First-principles data

Q: What does G0W0 from r2SCAN give for Sn(C2H6)(HF)2F2·2H2O (P1, no. 1) (gap: G0W0)?
A: The minimum vertical gap from one-shot GW before the excitonic correction is 8.35 eV.

Q: What does r²SCAN give for NbTe2 (C2/m)?
A: The bulk modulus B_0 is 37 GPa.

Q: What does r²SCAN give for MnNi4Be3 (P4/mmm)?
A: The largest atom-resolved magnetic moment is 3.59 μ_B, the net magnetization is 0.00 T, the absolute spin polarisation at the Fermi level is 0.00 % and the energy advantage of parallel spin alignment over the best alternative arrangement is -222 meV per magnetic atom.

Q: What does r²SCAN give for W5ReC6 (P-62m, no. 189)?
A: The shear modulus G is 313 GPa and the Young's modulus (Y) is 749 GPa.

Task: estimate the r²SCAN result for Hf2GeSiTe2 (P-4m2, no. 115).
Answer: shear modulus G 33 GPa and Young's modulus (Y) 78 GPa

Q: What does r²SCAN give for GaAlSb2 (P-4m2)?
A: The density is 4.84 g/cm^3, the energy above the convex hull of competing phases is 3 meV/atom and the cohesive energy per atom is 3.13 eV per atom.

Task: estimate the r²SCAN result for ScMgTiB6 (P6mm, no. 183).
Answer: bulk modulus B_0 194 GPa

Task: estimate the r²SCAN result for As2Te2O9 (R-3c, no. 167).
Answer: ΔE_f -1.1 eV per atom

Task: estimate the r2SCAN, from the optical spectrum result for W5O14 (Cmmm).
Answer: free-carrier plasma frequency ω_p 3.39 eV

Q: What does r2SCAN+U give for Rb2InHfV3O12 (P213, no. 198)?
A: The net magnetic moment μ is 0.0 μ_B/atom.

Task: estimate the r²SCAN result for SrTa3Ir2PtCuSn4 (R3m, no. 160).
Answer: mean atomic volume 21 Å3/atom

Q: What does HSE06 give for Li2SiO3 (Cmc21, no. 36)?
A: The calculated smallest direct gap is 7.50 eV.

Task: estimate the r2SCAN+rVV10 result for Hf3TeS5 (P31m).
Answer: shear modulus G 23 GPa and Young's modulus (Y) 56 GPa

Q: What does r²SCAN give for the (11-20) surface of CrTiNbO6 (P3)?
A: The γ_surf is 1.2 J m-2.

Q: What does HSE06 give for MnSnN2 (Pna21, no. 33)?
A: The mean atomic volume is 14 Å3/atom.

Task: estimate the DD-RSH-CAM with spin-orbit coupling result for LaOBr (P4/nmm, no. 129).
Answer: calculated bandgap difference (lowest direct − fundamental, DD-RSH-CAM) 0.00 eV

Task: estimate the r²SCAN result for Na4ReO5 (P-1).
Answer: net magnetic moment μ 0.0 μ_B/atom

Task: estimate the SCAN result for ScRh3C (Pm-3m, no. 221).
Answer: density 9.11 g/cm^3 and DOS at E_F 0.10 per eV per atom

Q: What does r2SCAN+rVV10 give for HgAu2SnSe4 (I-4)?
A: The net magnetic moment μ is 0.0 μ_B/atom.

Task: estimate the r2SCAN+rVV10 result for BiSb2As (P4mm, no. 99).
Answer: density 7.54 g/cm^3, energy above the convex hull of competing phases 44 meV/atom, cohesive energy per atom 2.78 eV per atom and DOS at E_F 0.12 per eV per atom

Task: estimate the PBEsol result for Ti3VN3 (Cm, no. 8).
Answer: shear modulus G 138 GPa and Young's modulus (Y) 348 GPa

Task: estimate the r²SCAN result for BaIr2P2 (I4/mmm).
Answer: bulk modulus B_0 110 GPa

Task: estimate the r2SCAN+rVV10 result for TiNbS4 (P2/m, no. 10).
Answer: ΔE_f -1.3 eV per atom

Q: What does isotropic Eliashberg theory in r2SCAN give for Sc3ZrON3 (Pm-3m, no. 221) (spin-orbit: if heavy)?
A: The isotropic Eliashberg T_c (r2SCAN, SOC-corrected where applicable) is 0.5 K.

Q: What does vdW-DF3-opt2 give for HfWTe2 (P21/m, no. 11)?
A: The ΔE_f is -0.1 eV per atom.

Q: What does r²SCAN give for NaLaPt2O6 (P21/m, no. 11)?
A: The density is 8.93 g/cm^3 and the energy above the convex hull of competing phases is 26 meV/atom.

Q: What does r²SCAN give for Li2HfTiIr2GeSi (P-4m2, no. 115)?
A: The net magnetic moment μ is 0.0 μ_B/atom.

Task: estimate the AMSET (r2SCAN's bands fitted to HSE06's, with spin-orbit coupling) result for Pb2S5 (C2, no. 5) (temperature: 300, bands: hse06, carriers: holes, doping: 19).
Answer: S (AMSET, p = 10¹⁹ cm⁻³, T = 300 K) 254 μV/K, AMSET power factor S²σ at optimal hole doping at 300 K 14.0 μW/(cm K²), peak thermoelectric power factor (PF) for holes along the most favorable axis calculated with AMSET at 300 K 23.9 μW/(cm K²), best-to-worst-axis S²σ ratio at 300 K from AMSET, at the hole concentration that maximises the best-axis S²σ 433.9 and peak p-type ZT at 300 K with an assumed lattice thermal conductivity 0.33

Task: estimate the r²SCAN result for the (001) facet of Ti4NbC3N2 (Immm, no. 71).
Answer: workfunction 3.3 eV

Q: What does r²SCAN give for the (11-20) facet of Hf3W2Si3B (P63/mcm, no. 193)?
A: The γ_surf is 2.2 J m-2.

Task: estimate the r²SCAN result for EuTa2WS6 (Amm2, no. 38).
Answer: mean atomic volume 21 Å3/atom

Q: What does r²SCAN give for the (001) facet of ScHf2ZrN4 (P4/mmm, no. 123)?
A: The γ_surf is 1.6 J m-2.